First-principles data

formula	space group	system	theory	computed E_g [eV]
orthorhombic Co₂MnB₄	Immm, no. 71	spins up-down-up-down	DFT-PBEsol	0.0